DFT results

crystal	symmetry	case	method	result
BaPtAs	#198	-	r2SCAN, for the best-conducting or the mean polarisation	lowest plasmon energy for the most conductive or the average polarisation 11.66 eV
TaVP	I4/mmm	wavelength: 450, thickness: 10	PBEsol	chroma in the L*a*b* color space 2; flat-surface solar absorptance 39 %; daylight transmittance at a film thickness of 10 nm 14 %; width of the energy window where the principal components of Re ε differ in sign 0.00 eV; polarised reflectance contrast ΔR at 450 nm 3 points
HfSiTe	#129	-	phonons alone in PBEsol, at 300 K	electron MFP at 300 K 19.6 nm
B2 TiRu	Pm-3m	-	r2SCAN	minimum over directions of the r2SCAN phonon-limited resistivity ρ at 300 K 5.21 μΩ cm
Mg6PdAl2	#189	wavelength: 532, thickness: 10	PBE	chroma in the L*a*b* color space 1; flat-surface solar absorptance 18 %; daylight transmittance at a film thickness of 10 nm 18 %; width of the energy window where the principal components of Re ε differ in sign 0.00 eV; polarised reflectance contrast ΔR at 532 nm 2 points
RbAs4O6Br	#191	-	r2SCAN+rVV10	formation energy from the elements -1.5 eV atom⁻¹
NiTe	#166	-	r2SCAN+rVV10	spin polarization P of the electric current (P < 0 for minority spin) 0.0 %; RMS Fermi velocity v_F,rms 6.69 10⁵ m/s; minimum plasma energy ħω_p over all directions 4.32 eV; ρλ product 11.2 10⁻¹⁶ Ω m²; product of bulk resistivity and mean free path along the most favourable axis 9.4 10⁻¹⁶ Ω m²; resistivity × electron MFP, worst axis 18.0 10⁻¹⁶ Ω m²
NaAgO	#67	-	HSE06	calculated band gap E_g 2.0 eV